We ran r2SCAN ΔSCF on the Ag_Cd-H_i complex in cadmium(II) telluride (charge 0, atom: Te with 1 H at 1.70 Å and 3 Cd at 2.92 Å, 1.7 Å from the defect) (remark: such values missed their lab check, which had only other elements) and found that its Te 3d XPS chemical shift relative to the defect-free host is 0.82 eV, its initial-state component of the tellurium 3d XPS chemical shift, referenced to the defect-free host is 0.66 eV and its final-state term of the Te 3d CLS (referenced to the defect-free bulk) is 0.16 eV.